Calculated properties

r2SCAN on HSE06 geometries gives a pair made of a gallium vacancy and a substitutional iron impurity at the gallium site (VGa–FeGa) in GaN (charge -2, spin 3, about C1 symmetry, nucleus: Ga with 4 N at 1.92 to 1.96 Å, 4.5 Å from the atom with the most spin) a quadrupole coupling eQVzz/h of ⁶⁹Ga of 13.3 MHz and a net spin on the atom (in its Voronoi cell) of -0.006 electrons.